DFT results

With r2SCAN, we obtain for H_i^0 in monoclinic InGaBP3 [Cm] (vs. pure elements, 36 atoms/cell) a ΔE_f of 0.61 eV.
With r2SCAN, we obtain for Va_O^0 in monoclinic Sr6Sn2O [P2_1/c] (vs. pure elements, 36 atoms/cell) a ΔE_f of 6.51 eV.
With HSE06, we obtain for Zr_Hf^0 in monoclinic ordered YHf0.5Zr0.5N2 [P2/m] (vs. pure elements, 32 atoms/cell) (remark: doubtful: it includes the strain energy of another functional's geometry) a ΔE_f of -0.05 eV.
With N12, we obtain for Va_V^0 in triclinic PVS4 [P-1] (vs. pure elements, 36 atoms/cell) (remark: doubtful: it includes the strain energy of another functional's geometry) a ΔE_f of 4.89 eV.
With r2SCAN, we obtain for Va_Hf^0 (site 2 of 2) in orthorhombic VHf2NbO8 [Cmm2] (vs. pure elements, 24 atoms/cell) (remark: doubtful: it includes the strain energy of another functional's geometry) a ΔE_f of 8.88 eV.
With HSE06, we obtain for Va_N^0 in orthorhombic Hf2ZrN [Pnna] (vs. pure elements, 32 atoms/cell) (remark: doubtful: it includes the strain energy of another functional's geometry) a ΔE_f of 4.00 eV.
Calculations on Va_N^0 (next to 3 Ge and 1 Sn) in cubic ordered Sn0.5Ge2Si0.5N4 [F-43m] (vs. pure elements, 28 atoms/cell) with r2SCAN yield a ΔE_f of 2.08 eV.
Calculations on Va_Si^0 (site 4 of 4) in tetragonal NbW3Si8 [P4/mmm] (vs. pure elements, 48 atoms/cell) with PET-OMat-S (machine-learned potential) yield a ΔE_f of 2.39 eV.
With HSE06, we obtain for Hf_Ti^0 in tetragonal HfTi2Zn3 [P4/mmm] (vs. pure elements, 24 atoms/cell) (remark: doubtful: it includes the strain energy of another functional's geometry) a ΔE_f of 0.04 eV.
Calculations on Cu_Ir^0 in cubic NbIrCu4 [F-43m] (vs. pure elements, 24 atoms/cell) with HSE06 (remark: doubtful: it includes the strain energy of another functional's geometry) yield a ΔE_f of 1.90 eV.
Calculations on Va_Rb^0 in tetragonal Rb2MnF5 [P4/mmm] (vs. pure elements, 32 atoms/cell) with PBEsol yield a ΔE_f of 3.60 eV.
With PET-OMat-S (machine-learned potential), we obtain for Va_Ag^0 in orthorhombic AgCrTiS4 [I2_12_12_1] (vs. pure elements, 28 atoms/cell) a ΔE_f of 0.52 eV.
With PET-OMat-S (machine-learned potential), we obtain for Pr_Cd^0 in cubic PrNi4Cd [F-43m] (vs. pure elements, 24 atoms/cell) a ΔE_f of -0.15 eV.
Calculations on C_i^0 in hexagonal Ta5BGe3 [P6_3/mcm] (vs. pure elements, 36 atoms/cell) with PBEsol yield a ΔE_f of 2.55 eV.
Calculations on Va_Te^0 (next to 2 Pb and 4 Sn) in triclinic PbSnSTe [P-1] (vs. pure elements, 32 atoms/cell) with SOGGA (remark: doubtful: it includes the strain energy of another functional's geometry) yield a ΔE_f of 2.14 eV.
With HSE06, we obtain for P_Ge^0 in hexagonal Ti4GeC2P [P-6m2] (vs. pure elements, 32 atoms/cell) (remark: doubtful: it includes the strain energy of another functional's geometry) a ΔE_f of -0.17 eV.
Calculations on Te_Se^0 (site 2 of 3) in monoclinic ordered GeS0.125Se0.375Te0.5 [Pm] (vs. pure elements, 32 atoms/cell) with optB86b-vdW (remark: doubtful: it includes the strain energy of another functional's geometry) yield a ΔE_f of 0.40 eV.
Calculations on H_i^0 in trigonal RbAgSiF6 [P312] (vs. pure elements, 27 atoms/cell) with AM05 (remark: doubtful: it includes the strain energy of another functional's geometry) yield a ΔE_f of 0.71 eV.
Calculations on a neutral Zn vacancy in SrPd2ZnGa [I-4m2] (25-atom cell, from the pure elements) with OFR2 (remark: doubtful: it includes the strain energy of another functional's geometry) yield a ΔE_f of 1.35 eV.
Calculations on Al_Ga^0 in tetragonal ordered TiIrCoGa0.5Al0.5 [P-4m2] (vs. pure elements, 32 atoms/cell) with PBEsol yield a ΔE_f of -0.61 eV.
With PBEsol, we obtain for a neutral Au-on-Te antisite in Au<sub>2</sub>AgAlTe<sub>4</sub> [I-42m] (32-atom cell, μ<sub>i</sub> = μ<sub>i</sub>(pure element)) a ΔE_f of 1.49 eV.
Calculations on Va_Ag^0 in tetragonal AgAl7 [P4/mmm] (32-atom supercell, Al-rich conditions) with r²SCAN+D3(BJ)+SOC yield a ΔE_f of 0.89 eV.
Calculations on a neutral Cs vacancy in Cs2K2HgAs2 [R-3m] (28-atom cell, from the pure elements) with r²SCAN+rVV10 yield a ΔE_f of 1.89 eV.
With r2SCAN, we obtain for a neutral H interstitial in Y8As3PS3 [R-3m] (30-atom cell, from the pure elements) a ΔE_f of -0.61 eV.